* ZnGeSe2 (P3m1): r2SCAN+rVV10 energy of formation -0.5 eV/atom
* Y2Pb5Sn (Pmmm): r²SCAN energy of formation -0.4 eV/atom
* SrPtAl4Si2 (P4/mmm): GGA-PBEsol energy of formation -0.6 eV/atom
* Zr2SiSb3 (P-4m2): r2SCAN+rVV10 energy of formation -0.7 eV/atom
* Ca5SnSb2 (I4/mcm): r2SCAN+rVV10 energy of formation -1.0 eV/atom
* K2TlInTe4 (I-42m): r2SCAN+rVV10 energy of formation -0.8 eV/atom
* FeSbSe (P21/c): r²SCAN energy of formation -0.1 eV/atom
* AgBiSeBr2 (Cmcm): r2SCAN+D4 energy of formation -0.6 eV/atom
* LiMgIr2 (Fm-3m): GGA-PBE energy of formation 0.0 eV/atom
* Hf2BTe (P63/mmc): r²SCAN energy of formation -0.9 eV/atom
* Pb2CoTaO6 (Fm-3m): r2SCAN+U energy of formation -1.9 eV/atom
* K3NaAu2P2 (Pm): r2SCAN+rVV10 energy of formation -0.5 eV/atom
* Bi2BrCl5 (C2/m): r2SCAN+D4 energy of formation -1.1 eV/atom
* AgAl2 (I4/mcm): r²SCAN energy of formation 0.1 eV/atom
* LiCoTiO4 (Imma): r2SCAN+rVV10 energy of formation -2.4 eV/atom
* CaI2 (P-3m1): HSE06+D3 energy of formation -1.8 eV/atom; vs measured: formation enthalpy = -533.5 kJ/mol (single crystal, 298 K)
* NaAs (P212121): r²SCAN energy of formation -0.5 eV/atom; vs measured: formation enthalpy = -0.499 eV/atom (single crystal, 298.15 K)
* Co2ReN3 (P4/mmm): r²SCAN energy of formation 0.3 eV/atom
* Ni2BeZn2 (I4/mmm): r²SCAN energy of formation -0.3 eV/atom
* Mo3Re (Fm-3m): r²SCAN energy of formation 0.0 eV/atom
* KSnBr3 (R-3): r2SCAN+rVV10 energy of formation -1.3 eV/atom
* PbCl4 (C2/c): r2SCAN+rVV10 energy of formation -0.9 eV/atom
* Sn3SiS2F6 (P31m): r2SCAN+rVV10 energy of formation -2.1 eV/atom
* SrAuAl (I41md): r²SCAN energy of formation -0.6 eV/atom
* Ta4BC3 (Cmcm): GGA-PBEsol energy of formation -0.7 eV/atom
* elpasolite K2NaFeF6: r2SCAN+U energy of formation -3.0 eV/atom
* NaB2F7 (P21): r2SCAN+rVV10 energy of formation -3.1 eV/atom
* Ho2MgGe2 (P4/mbm): r²SCAN energy of formation -0.9 eV/atom
* Pt3Hg (P4/mmm): GGA-PBEsol energy of formation 0.0 eV/atom
* KNaAg2Cl4 (Pmmm): r²SCAN energy of formation -1.4 eV/atom
* CaCu2Si (P63/mmc): r²SCAN energy of formation -0.3 eV/atom
* cubic perovskite SrPdH3: r²SCAN energy of formation -0.6 eV/atom